| Compound | Space group | Case | Functional | Remark | Result |
|---|---|---|---|---|---|
| Cu | Fm-3m | jump of one solute Mo atom into a neighboring Cu vacancy, 2.53 Å jump with fractional vector 0, 0.5, 0.5 | r²SCAN | not checked against measurements; not relaxed in its magnetic state | migration energy E_m 0.63 eV |
| rhodium silicide | No. 62 | jump of one matrix silicon atom into an adjacent vacant silicon site, jump vector (0, -1, 0) in fractional coordinates, jump length 3.09 Å | RPBE | not checked against measurements; the jump passes through an intermediate minimum | migration energy E_m 0.85 eV |
| ditantalum silicide | No. 140 | jump of one matrix silicon atom into an adjacent vacant silicon site, jump vector (0, 0, 0.5) in fractional coordinates, jump length 2.53 Å | GGA-PBEsol | not checked against measurements | migration energy E_m 1.38 eV |
| Mo | Im-3m | jump of one solute Nb atom into a neighboring Mo vacancy, 2.73 Å jump with fractional vector 0.5, 0.5, 0.5 | RPBE | not checked against measurements | migration energy E_m 1.11 eV |
| Cu₃Al | No. 59 | jump of one matrix copper atom into an adjacent vacant copper site, 2.57 Å hop from Cu 2b to Cu 4e, jump vector (-0.5, -0.25, 0.17) in fractional coordinates, a < b | r²SCAN | not checked against measurements | migration energy E_m 0.86 eV; reverse migration barrier 0.92 eV |
| iridium | No. 225 | impurity-diffusion jump of one gallium atom into a neighboring iridium vacancy, jump vector (0, 0.5, 0.5) in fractional coordinates, jump length 2.72 Å | GGA-PBEsol | not checked against measurements | migration energy E_m 0.40 eV |
| silver | No. 225 | impurity-diffusion jump of one iridium atom into a neighboring silver vacancy, jump vector (0, 0.5, 0.5) in fractional coordinates, jump length 2.9 Å | RPBE | not checked against measurements | migration energy E_m 1.17 eV |
| CaSi2 | R-3m | jump of one host Si atom into a neighboring Si vacancy, 2.43 Å jump with fractional vector -0.33, 0.33, -0.03, from the 6c Si site whose nearest neighbor is Si at 2.43 Å to an equivalent one | RPBE | not checked against measurements | migration energy E_m 0.65 eV |